Crystal	Symmetry	Case	Method	Remark	Substitution energy E_sub [eV]
low cristobalite (SiO2)	-	substitutional germanium impurity at the silicon site, 1 in 8	PBE+D3	doubtful: it includes the strain energy of another functional's geometry	3.8
orthorhombic HfZrN2	Pmma	substitutional chlorine impurity at the nitrogen site (next to 4 Hf and 2 Zr), 1 in 16	r²SCAN	doubtful: it includes the strain energy of another functional's geometry	4.4
Ba3Zr2HfO9	P-3m1	Sr substituting for Ba (site 2 of 2), 1 in 6	MS2	doubtful: it includes the strain energy of another functional's geometry	0.3
cubic Ge3C5	P-43m	substitutional boron impurity at the germanium site, 1 in 24	DFT-LDA	doubtful: it includes the strain energy of another functional's geometry	0.0
monoclinic InGaO3	C2/m	Zn substituting for Ga, 1 in 6	GGA-PBE	-	2.9
CaAu2Cd	Fm-3m	Li substituting for Au, 1 in 16	PET-OMat-S (machine-learned potential)	-	0.4
AuBe5-type ZrNi5	-	substitutional yttrium impurity at the zirconium site, 1 in 4	r²SCAN	doubtful: it includes the strain energy of another functional's geometry	0.8
monoclinic SiGe	Cm	substitutional bismuth impurity at the germanium site (site 5 of 5), 1 in 15	vdW-DF-cx	doubtful: it includes the strain energy of another functional's geometry	1.7
cubic Mg3ZnO4	Pm-3m	substitutional lithium impurity at the zinc site, 1 in 4	GGA-PBEsol	-	-0.2
Hg3STe2	P3m1	Cd substituting for Hg (next to 4 Te), 1 in 12	r²SCAN	-	-0.7
tetragonal LaZnSbS	P4/nmm	substitutional zirconium impurity at the lanthanum site, 1 in 8	r²SCAN	-	2.0
triclinic Bi2Sb2Se3Te3	P-1	substitutional iodine impurity at the selenium site (3-fold site), 1 in 9	GGA-PBEsol	-	0.1
trigonal SnPt3S2Se6	P3m1	substitutional arsenic impurity at the selenium site (site 6 of 6), 1 in 24	PBE+D3(BJ)	-	0.3
rhombohedral W2Si3C5	R3m	substitutional boron impurity at the silicon site (site 2 of 3), 1 in 12	GGA-PBEsol	-	1.4
wurtzite ZnS	P63mc	substitutional selenium impurity at the sulfur site, 1 in 18	PBEsol+D3(BJ)	doubtful: it includes the strain energy of another functional's geometry	0.7
trigonal TaN	P-3m1	substitutional fluorine impurity at the nitrogen site, under -1.5% of biaxial strain in the (0001) plane, 1 in 18	GGA-PBEsol	-	1.4
BaAl2Si2O8	P-3	Sn substituting for Si, 1 in 6	GGA-PBEsol	-	5.3
monoclinic Cd2HgZn2S5	Cm	substitutional selenium impurity at the sulfur site (site 2 of 5), 1 in 15	GGA-PBE	-	0.0
trigonal Hg2SSe	P3m1	substitutional bismuth impurity at the sulfur site (site 1 of 2), 1 in 8	r2SCAN+rVV10	doubtful: it includes the strain energy of another functional's geometry	1.8
Pb3SnSeTe3	P4/mmm	Bi substituting for Se, 1 in 4	MS2	doubtful: it includes the strain energy of another functional's geometry	1.5
cubic ReO3	-	substitutional vanadium impurity at the rhenium site, 1 in 8	GGA-PBEsol	doubtful: it includes the strain energy of another functional's geometry	-1.5
trigonal InGa2N3	P3m1	substitutional germanium impurity at the indium site (site 1 of 2), 1 in 6	GGA-PBE	doubtful: it includes the strain energy of another functional's geometry	-0.6
ZnSiN2	R3m	O substituting for N (next to 1 Si), 1 in 14	MACE-MPA-0 (machine-learned potential)	-	-2.7
trigonal Mo2SSe3	P3m1	substitutional arsenic impurity at the sulfur site, 1 in 4	r2SCAN+D3(BJ)	-	1.8